Calculated properties

| Formula | Symmetry | Method | Result |
|---|---|---|---|
| monoclinic K2AcNpO6 | P21/c | r²SCAN shifted to the HSE06 gap + SOC | zero-frequency electronic refractive index 1.97; ion-clamped dielectric constant 3.86; refractive index at 589 nm 2.03; long-wavelength Δn 0.003; 589 nm birefringence 0.002; direct optical absorption onset E_onset at 1 μm⁻¹ 2.96 eV |
| monoclinic Cs3PrEr2Te6 | C2/m | r²SCAN+rVV10 | average Bader volume per Cs atom 39.9 Å3; average Bader volume per Pr atom 22.3 Å3; average Bader volume per Er atom 17.3 Å3; average Bader volume per Te atom 49.1 Å3 |
| tetragonal Na2CrVN4 | I-4 | DFT-r2SCAN | mean atomic volume 13 Å^3/atom |
| orthorhombic DyNiAl2 | Cmcm | DFT-r2SCAN | real part of the dielectric constant at a wavelength of 633 nm -1.3; imaginary part of the relative permittivity at 633 nm 19 |